compound  space group  system  method  result
Ag$_{4}$Li$_{2}$InGa  Cmmm  in the unit cell of Ag$_{4}$Zn$_{2}$InGa  PET-OMat-S (machine-learned potential)  lowest optical phonon at the zone centre (negative if imaginary) 43.57 cm⁻¹
Nb$_{2}$VB$_{4}$  Immm  -  PBEsol  elastic Debye temperature 860.1 K